We ran optB86b-vdW on r²SCAN geometries on copper diffusion via vacancies in Ti$_3$SiC$_2$ (titanium silicon carbide) (space group #194) (substitutional on the Si site, paired with V_Si) (remark: the same calculation in r2SCAN missed its lab check) and found that its activation energy of diffusion at a fixed vacancy concentration is 0.83 eV. We ran DLPNO-CCSD(T)/CBS//B3LYP-D4 plus ωB97M-V/SMD solvation on the Si–N bond-breaking reaction between OH⁻ and a cluster mimicking silicon nitride (Si(OH)$_3$-NH$_2$) under aqueous conditions (3 additional explicit water molecules, 1 M etchant, associative mechanism) (remark: this method missed its lab check; ωB97M-V's Si-N barriers are far below those from measured etch rates) and found that its Gibbs energy barrier at 25 °C (largest rise from the reactants or any minimum reached first) is 48.7 kJ/mol and its log10 of the Eyring rate per bond in s⁻¹ (25 °C, 1 mol/L of etchant) is 4.3. We ran harmonic transition-state theory on rev-vdW-DF2 on the reaction CH3C(CH2)NH2* → CH2C(CH2)NH2* + H* on Ni-terminated δ-Ni2Si(100) (axes b < a < c) (remark: this method missed its lab check on barriers) and found that its log10 of the forward rate constant in s⁻¹ (200 °C) is 4.8, its log10 of the forward rate constant in s⁻¹ (300 °C) is 6.3, its log10 of the forward rate constant in s⁻¹ (400 °C) is 7.4, its log10 of the backward rate constant in s⁻¹ (300 °C, per site at unit coverages) is 7.3 and its log10 of the reaction probability per collision from the gas (300 °C) is 0.0. We ran HSE06 on LaRu$_4$Sb$_{12}$ (space group #204) (cell and coordinates from the r²SCAN meta-GGA) and found that its mean Fermi velocity is 2.99 ×10⁵ m/s. When an isolated pair of neutral Al and S atoms (lowest electronic state found, relative to the separate atoms) is calculated with scalar-relativistic CCSD(T) (remark: not checked against measurements), the interaction energy (0.125 Å apart) is 10569.0 eV, the interaction energy (0.15 Å apart) is 7760.4 eV, the interaction energy (0.2 Å apart) is 4524.9 eV, the interaction energy (0.25 Å apart) is 2842.4 eV, the interaction energy (0.3 Å apart) is 1907.0 eV and the interaction energy (0.35 Å apart) is 1357.5 eV. When an O vacancy near the interface of Al2O3 on Al0.25Ga0.75N(0001) (2.9 Å into the amorphous Al2O3 from interface 2, the N face, (000-1), of Al0.25Ga0.75N against Al2O3, at a site bonded to 3 Al) is calculated with HSE06 (remark: one site in one model), the net spin moment (charge state 0) is 0.00 μB and the shortest distance across the vacancy, Al-Al (charge state 0) is 2.54 Å. When the reaction RuO3(OH)* + H2 → RuHO2(OH)2* on Cu2O(100) with 5.6 bridging OH per nm² (a model of copper's native oxide), carrying the product of O-H* + RuO4 → O-RuO3(OH)* (1.43 nm² cell) is calculated with rev-vdW-DF2//r²SCAN+rVV10 (remark: not checked against measurements; its electronic state is in doubt; the precursor's own reaction is doubtful), the reaction energy (from the separated reactants to the adsorbed products) is -0.17 eV. We ran HISS on self-trapped holes (a peroxide at charge +2) in amorphous In-Zn oxide (In:Zn = 5:1) (on atoms within a few Å of an O site at the top of the valence band, originally bonded to Zn at 1.87 Å, Zn at 1.88 Å, In at 2.07 Å) (remark: a learned potential made the glass; not checked against measurements, and a related check on crystals missed; a single hole may be bound too weakly; one site in one model) and found that its transition level below conduction band (+2/+1) is 1.24 eV, its transition level below conduction band (+1/0) is 1.82 eV, its transition level above valence band (+2/+1) is 1.57 eV and its transition level above valence band (+1/0) is 0.99 eV. When a surface Ru atom (bonded to 6 Al and 4 Ru, and to Cl of the adsorbate; 0.1 Å above the adsorbate-free surface's top heavy atom; one of 2 alike) beside adsorbed atomic Cl on bare RuAl(110) (coverage 1.00 per nm²) is calculated with RPBE ΔSCF on r²SCAN+rVV10 geometries (remark: its lab check passed, but had no case like this; its calibration, in a metal, may not carry over), the core-level Ru 3d5/2 binding energy (from the Fermi level, calibrated to one measured line) is 278.69 eV. We ran optB88-vdW//rev-vdW-DF2 on the bond scission of adsorbed Al(C$_2$H$_5$)Br$_2$ that gives AlBr$_2$* and C$_2$H$_5$* on the Al-terminated (110) surface of Al$_3$Ta (remark: this method puts whole depositions too far uphill) and found that its reaction energy (each species adsorbed separately) is 0.53 eV. When Ca-V co-doped wurtzite AlN with 4.17% Ca and 2.08% V on the cation sites (fully relaxed, single Al$_{45}$Ca$_2$VN$_{48}$ SQS) is calculated with r2SCAN (remark: the same calculation in r2SCAN+rVV10 missed its lab check), the electromechanical coupling kt² is 6.8 %. We ran HSE06 on r²SCAN+rVV10 geometries on Y-doped, O-deficient tetragonal ZrO$_2$ (P42/nmc) with Y on 6.25% of cation sites and compensating vacancies on 1.56% of O sites (on a (111) polar-phase template at +3% epitaxial strain, in its own energetically favored orientation, one Zr$_{30}$Y$_2$O$_{63}$ quasirandom configuration) (remark: not checked against measurements; the tetragonal cell is distorted, and is tetragonal only on average) and found that its calculated band gap (counting any defect levels) is 5.55 eV. When the gas-phase reaction Sn(allyl)Me3 → SnMe3 + allyl is calculated with a collision-limit estimate on PBE0-D3(BJ) (remark: not checked against measurements), the log10 of an upper bound on the high-pressure rate constant in s⁻¹ (200 °C) is -5.6, the log10 of an upper bound on the high-pressure rate constant in s⁻¹ (300 °C) is -1.4 and the log10 of an upper bound on the high-pressure rate constant in s⁻¹ (400 °C) is 1.6. When polar orthorhombic (Pca21) Hf0.5Zr0.5O2 with Y on 6.25% of the cation sites and Ta on 6.25% of the cation sites (stress-free, one quasi-random Hf14Zr14Y2Ta2O64 cell, single domain, axis 1 the long one and 3 along the polarization as counted from fluorite) is calculated with HSE06 (remark: not checked against measurements), the piezoelectric constant d33 is -1.7 pm/V, the piezoelectric constant d31 is -4.6 pm/V, the piezoelectric constant d32 is -1.8 pm/V, the piezoelectric constant d15 is -3.8 pm/V, the piezoelectric constant d24 is 6.6 pm/V and the piezoelectric constant d33,f of a clamped film (along c) is -3.47 pm/V. We ran PBEsol on a rutile cell of 8 TiO$_2$ formula units in which 1 Sc and 1 Ta occupy Ti sites (lowest-energy configuration found, relaxed to zero stress, space group P1, parent rutile axes with a ≤ b) (remark: not checked against measurements; functionals give different space groups) and found that its lattice constant a is 4.643 Å, its lattice constant b is 4.643 Å, its lattice constant c is 2.988 Å, its volume per formula unit is 32.20 Å³ and its largest deviation of a cell angle from 90° is 0.8 degrees. We ran transition-state theory on HSE06//r²SCAN+rVV10 with r²SCAN+rVV10's prefactor on a single Au adatom on Si(100)-(2×1), with one Cl on each dimer atom (remark: the same calculation in r2SCAN+rVV10 missed its lab check on barriers; it lies within the top layers, so is no ordinary adatom; may depend on the cell and k-mesh) and found that its rate per path of hopping in the second easiest direction (25 °C) is 0.00075 s⁻¹, its rate per path of hopping in the second easiest direction (100 °C) is 0.67 s⁻¹, its rate per path of hopping in the second easiest direction (250 °C) is 1600 s⁻¹ and its rate per path of hopping in the second easiest direction (400 °C) is 110000 s⁻¹.